DFT results

[DFT (PBEsol)] (001)-oriented PtCu4 surface [Immm], slab thickness = 19.5 Å: mean distance to the nearest neighbour = 2.503 Å, distance between the film's outermost nuclei = 18.09 Å, shortest distance between two atoms = 2.477 Å
[DFT (PBE)] Ni3Si [Pm-3m], (111) surface, 8.1 Å film: mean distance to the nearest neighbour = 2.446 Å, distance between the film's outermost nuclei = 6.043 Å, shortest distance between two atoms = 2.437 Å
[DFT-LDA] Co2Al5 [C2/m], (100) surface, 11.1 Å film: mean distance to the nearest neighbour = 2.412 Å, distance between the film's outermost nuclei = 10.23 Å, shortest distance between two atoms = 2.391 Å
[DFT (PBE)] BaSrCuO3 [Pmmn], (100) surface, 3.7 Å film: mean distance to the nearest neighbour = 2.119 Å, distance between the film's outermost nuclei = 2.821 Å, shortest distance between two atoms = 1.937 Å
[r²SCAN+D3(BJ)] β-GaSe, isolated sheet, thickness of 2 layers: mean distance to the nearest neighbour = 2.444 Å, height between the outermost atoms = 12.79 Å, mean spacing of the layers = 8.041 Å
[DFT (PBE)] (010)-oriented PtSi2C2Sn surface [Imm2], slab thickness = 8.1 Å: mean distance to the nearest neighbour = 1.982 Å, distance between the film's outermost nuclei = 6.966 Å, shortest distance between two atoms = 1.769 Å
[PBE+D3(BJ)] Hf3S4Se2 [Cm], isolated sheet, thickness of 2 layers: mean distance to the nearest neighbour = 2.561 Å, height between the outermost atoms = 8.990 Å, mean spacing of the layers = 5.918 Å
[DFT (PBE)] (110)-oriented MgZnO2 surface [P4/mmm], slab thickness = 4.3 Å: mean distance to the nearest neighbour = 2.126 Å, distance between the film's outermost nuclei = 2.284 Å, shortest distance between two atoms = 2.106 Å
[DFT-LDA] (001)-oriented B20 RuGe surface [P213], slab thickness = 9.6 Å: mean distance to the nearest neighbour = 2.435 Å, distance between the film's outermost nuclei = 8.012 Å, shortest distance between two atoms = 2.417 Å
[r2SCAN meta-GGA] (100)-oriented WMo5 surface [C2/m], slab thickness = 11.5 Å: mean distance to the nearest neighbour = 2.620 Å, distance between the film's outermost nuclei = 9.985 Å, shortest distance between two atoms = 2.514 Å
[DFT (PBEsol)] (101)-oriented PdPb2 surface [I4/mcm], slab thickness = 11.1 Å: mean distance to the nearest neighbour = 2.840 Å, distance between the film's outermost nuclei = 9.480 Å, shortest distance between two atoms = 2.738 Å
[DFT (PBEsol)] TiSi [Cmmm], (100) surface, 5.4 Å film: mean distance to the nearest neighbour = 2.641 Å, distance between the film's outermost nuclei = 3.693 Å, shortest distance between two atoms = 2.634 Å
[DFT-LDA] (100)-oriented TiVO4 surface [Cmmm], slab thickness = 6.4 Å: mean distance to the nearest neighbour = 1.802 Å, distance between the film's outermost nuclei = 5.993 Å, shortest distance between two atoms = 1.711 Å
[DFT (PBE)] ZnGeN2 [R3m], (11-20) surface, 4.8 Å film: mean distance to the nearest neighbour = 1.842 Å, distance between the film's outermost nuclei = 3.642 Å, shortest distance between two atoms = 1.759 Å
[DFT (PBEsol)] (11-20)-oriented ZnSiCS surface [R3m], slab thickness = 4.9 Å: mean distance to the nearest neighbour = 1.949 Å, distance between the film's outermost nuclei = 4.114 Å, shortest distance between two atoms = 1.790 Å
[DFT (PBEsol)] (100)-oriented YSc2In2N5 surface [C2/m], slab thickness = 4.7 Å: mean distance to the nearest neighbour = 2.122 Å, distance between the film's outermost nuclei = 3.479 Å, shortest distance between two atoms = 2.024 Å
[DFT (PBE)] (100)-oriented ZrTiSi2 surface [Pmn21], slab thickness = 7.5 Å: mean distance to the nearest neighbour = 2.506 Å, distance between the film's outermost nuclei = 5.753 Å, shortest distance between two atoms = 2.385 Å
[DFT (PBE)] (100)-oriented SiO2 surface [Pna21], slab thickness = 10.3 Å: mean distance to the nearest neighbour = 1.585 Å, distance between the film's outermost nuclei = 9.234 Å, shortest distance between two atoms = 1.530 Å
[PBE+D3(BJ)] Ga2SeS [R3m], sheet, 2 layers: mean distance to the nearest neighbour = 2.419 Å, height between the outermost atoms = 12.57 Å, mean spacing of the layers = 7.826 Å
[DFT (PBEsol)] (100)-oriented WMoSi4 surface [C2/m], slab thickness = 15.6 Å: mean distance to the nearest neighbour = 2.562 Å, distance between the film's outermost nuclei = 14.17 Å, shortest distance between two atoms = 2.515 Å
[DFT (PBE)] (11-20)-oriented CoFe surface [P-6m2], slab thickness = 8.7 Å: mean distance to the nearest neighbour = 2.423 Å, distance between the film's outermost nuclei = 7.751 Å, shortest distance between two atoms = 2.356 Å
[DFT (PBEsol)] (010)-oriented ZrMoIr2Si2 surface [Pmc21], slab thickness = 21.7 Å: mean distance to the nearest neighbour = 2.468 Å, distance between the film's outermost nuclei = 20.41 Å, shortest distance between two atoms = 2.329 Å
[DFT (PBE)] (010)-oriented Fe2CoNi surface [Cm], slab thickness = 6.3 Å: mean distance to the nearest neighbour = 2.399 Å, distance between the film's outermost nuclei = 4.918 Å, shortest distance between two atoms = 2.351 Å
[DFT (PBEsol)] (110)-oriented full-Heusler Co2MnGa surface, slab thickness = 8.0 Å: mean distance to the nearest neighbour = 2.395 Å, distance between the film's outermost nuclei = 6.282 Å, shortest distance between two atoms = 2.343 Å